{"compound": "Mg3Cd2O5", "space_group": "I4/mmm", "system": "+2.4% biaxial strain in the (100) plane", "method": "vdW-DF-cx", "energy relative to the unstrained structure [meV per atom]": 11.28, "mean in-plane normal stress in the tension-positive convention [GPa]": 6.399}
{"compound": "SrFeCO2", "space_group": "P4/mmm, #123", "system": "+2.4% biaxial strain in the (100) plane", "method": "SevenNet-l3i5 (machine-learned potential)", "energy relative to the unstrained structure [meV per atom]": 9.850, "mean in-plane normal stress in the tension-positive convention [GPa]": 5.417}
{"compound": "Ni2GaSb", "space_group": "Pmn2_1, #31", "system": "+1.2% biaxial strain in the (001) plane", "method": "PET-MAD-S 1.6 (machine-learned potential)", "energy relative to the unstrained structure [meV per atom]": 1.430, "mean in-plane normal stress in the tension-positive convention [GPa]": 1.228}
{"compound": "Co3NiSi8", "space_group": "C2/m, #12", "system": "+0.8% biaxial strain in the (100) plane", "method": "GFN1-xTB (tight binding)", "energy relative to the unstrained structure [meV per atom]": 1.299, "mean in-plane normal stress in the tension-positive convention [GPa]": 1.708}
{"compound": "BiInSe3", "system": "sheet, +1.6% biaxial strain in its plane", "method": "DFT (r2SCAN)", "energy relative to the unstrained structure [meV per atom]": 4.439, "mean in-plane 2D stress (positive = tensile) [N/m]": 1.500}
{"compound": "KSrCO3F", "space_group": "P-6m2, #187", "system": "-2% biaxial strain in the (0001) plane", "method": "DFT-PBEsol", "energy relative to the unstrained structure [meV per atom]": 5.382, "mean in-plane normal stress in the tension-positive convention [GPa]": -2.861}
{"compound": "8H-ZnS", "space_group": "P63mc", "system": "+1.6% biaxial strain in the (0001) plane", "method": "PET-OMAD-S (machine-learned potential)", "energy relative to the unstrained structure [meV per atom]": 4.656, "mean in-plane normal stress in the tension-positive convention [GPa]": 2.383}
{"compound": "Bi8Te9", "space_group": "R-3m, #166", "system": "+0.75% biaxial strain in the (0001) plane", "method": "PBE+D4", "energy relative to the unstrained structure [meV per atom]": 0.835, "mean in-plane normal stress in the tension-positive convention [GPa]": 0.501}
{"compound": "LaH2F", "space_group": "P6/mmm", "system": "-2% uniaxial strain along [11-20]", "method": "DFT-PBEsol", "energy relative to the unstrained structure [meV per atom]": 2.154, "uniaxial stress (tension positive) [GPa]": -2.014}
{"compound": "MgZnO2", "space_group": "I-42d, #122", "system": "+1% biaxial strain in the (100) plane, other dimensions held", "method": "rigid-ion Morse (force field)", "energy relative to the unstrained structure [meV per atom]": 2.019, "mean in-plane normal stress in the tension-positive convention [GPa]": 2.659}
{"compound": "In2AlGaO6", "space_group": "R3, #146", "system": "-1% biaxial strain in the (0001) plane", "method": "DFT-PBE", "energy relative to the unstrained structure [meV per atom]": 2.987, "mean in-plane normal stress in the tension-positive convention [GPa]": -4.112}
{"compound": "Ni4Cd3Si3", "space_group": "Pm", "system": "+0.8% biaxial strain in the (100) plane", "method": "SevenNet-l3i5 (machine-learned potential)", "energy relative to the unstrained structure [meV per atom]": 1.057, "mean in-plane normal stress in the tension-positive convention [GPa]": 1.395}